DFT results

Formula  System  Method  Remark  Energy of sublimation in the static-lattice approximation [kJ/mol]  Heat of sublimation at 298 K [kJ/mol]  D4 London dispersion contribution to the sublimation energy (no vibrations) [kJ/mol]
solid Cr(C10H14O)(CO)3 (C10H14O has SMILES CCOCCc1ccccc1)  molecular solid crystallizing in P21/c, primitive cell containing 4 formula units  r²SCAN-D4//rev-vdW-DF2  the same calculation in rev-vdW-DF2 missed its lab check on differences between like compounds  120.7  115.0  63.8